Calculated properties

Q: What does r2SCAN + spin-orbit coupling give for α-Zr(HPO₄)₂·H₂O?
A: The spin splitting of the valence band is 0.00 meV, the spin-splitting coefficient αVB is 0.00 eV Å, the SOC-induced conduction-band spin splitting is 0.00 meV and the CB spin-splitting coefficient α is 0.00 eV Å.

Task: estimate the HSE result for MnSnS3 [Pnma].
Answer: calculated bandgap 0.00 eV

Q: What does r2SCAN+rVV10 give for Pu₂Cs₃Br₉ [P3̄m1, trigonal]?
A: The density of states effective mass for electrons is 19 m_e, the conduction band effective density of states Nc at 300 K is 2.1e+21 cm⁻³, the separation between the lowest conduction band and the next one of the same spin is 0.00 eV, the hole density-of-states effective mass is 25 m_e, the 300 K effective density of valence-band states NV is 3.2e+21 cm⁻³ and the valence-band separation Ev1 − Ev2 within the VBM spin channel is 0.00 eV.

Q: What does r²SCAN give for AlAu₆Sr₁₂ [Im3̄, cubic]?
A: The incompressibility is 22 GPa.

Q: What does r²SCAN give for HfInSr₂O₆ [P2₁/c, monoclinic]?
A: The ρλ along the worst axis is 41.1 ×10⁻¹⁶ Ω m² and the spin polarization P of the electric current is -100 %.

Task: estimate the r²SCAN result for Y2B4C [Immm].
Answer: imaginary part of the dielectric constant due to interband transitions at 0.5 eV 17, imaginary part of the dielectric constant due to interband transitions at 0.75 eV 19, imaginary part of the dielectric constant due to interband transitions at 1 eV 22, imaginary part of the dielectric constant due to interband transitions at 1.25 eV 19, imaginary part of the dielectric constant due to interband transitions at 1.5 eV 15 and imaginary part of the dielectric constant due to interband transitions at 2 eV 10

Q: What does r²SCAN give for AuLaCaSi₃ [Fmmm, orthorhombic]?
A: The real permittivity ε′ at 633 nm is 12 and the dielectric loss factor ε″ at 633 nm wavelength is 16.

Q: What does r²SCAN give for Cu2HgSnTeS3 [Cm]?
A: The elastic tensor component C46 is -0.6 GPa.

Task: estimate the r2SCAN+rVV10 result for MoSe₄Br [P1̄, triclinic].
Answer: Mo 4d orbital occupancy per atom 5.1, Se 4p orbital occupancy per atom 4.0, mean energy of the filled selenium 4p states measured from the valence band edge -3.14 eV, Br 4p orbital occupancy per atom 5.4 and mean energy of the filled bromine 4p states measured from the valence band edge -1.41 eV

Task: estimate the r²SCAN result for SnTi₅ [Cmmm, orthorhombic].
Answer: Ti–Ti nearest-neighbor distance 2.84 Å and nearest-neighbour bond length d(Ti–Sn) 2.86 Å

Task: estimate the r²SCAN result for Ga₄Ir₅Ti [P4/mmm, tetragonal].
Answer: average QTAIM charge of Ti 1.60 e, average QTAIM charge of Ir -0.99 e and average QTAIM charge of Ga 0.84 e

Task: estimate the r2SCAN+rVV10 result for C₁₂H₁₀CdN₂O₈ [P2/c, monoclinic].
Answer: E_above_hull 294 meV atom⁻¹, cohesive energy Ec 4.99 eV atom⁻¹ and calculated density 2.20 g/cm3